According to r2SCAN, MnCo3 (Pmmn) has a V/N of 12 Å^3/atom. According to r2SCAN, Mg2Ta2O7 (P21/c) has a V/N of 12 Å^3/atom. At the HSE06 level, monoclinic Ba8Ga8O19 (C2/m, No. 12) shows a V/N of 15 Å^3/atom. According to r2SCAN, tetragonal Tb5Pd2Bi (I4/mcm, No. 140) has a V/N of 26 Å^3/atom.